Task: estimate the DFT (PBEsol) result for the band of the rock of CH3 bonded to O (mixed with the bend of OH bonded to Si; 7 modes per cell) at the reacting site before the step O-H* + O-Hf(OMe)3* → (O)2Hf(OMe)2* + MeOH (earlier: Hf(OMe)4 monomer binds at O-H and loses OMe as MeOH) on amorphous SiO2 surface carrying 4.1 × 10¹⁴ OH/cm² (simulation cell of 1.5 nm²) (remark: such values missed their lab check in r2SCAN+rVV10; one small patch, and a learned potential made the glass).
Answer: harmonic wavenumber (intensity-weighted mean) 1149 cm-1